[r2SCAN meta-GGA] RbLaRu₂O₆ (space group P4/mmm, #123), neutral O vacancy defect (Vac_O) (site 1 of 3), vs. pure elements, 30 atoms/cell (remark: doubtful: it includes the strain energy of another functional's geometry): defect formation enthalpy ΔH_f = 3.1 eV
[MACE-MPA-0 (machine-learned potential)] maslovite (PtBiTe): atomic volume = 26 Å³/atom
[DFT (PBE)] LiAgNb2O6 (space group R3): electron effective mass m* = 2.00 m₀
[SCAN] Cd₂PCl (space group P3m1, #156), (112̄0) surface plane, film 6.4 angstroms in thickness: IP = 5.6 eV